First-principles data

At the scattering in proportion to the density of states in r2SCAN with spin-orbit coupling level, rhombohedral BaSiH6 (R-3m) (temperature: 600, doping: 21) shows a S (p-type, 10²¹ cm⁻³, 600 K, 1/τ ∝ DOS) of 60 uV/K.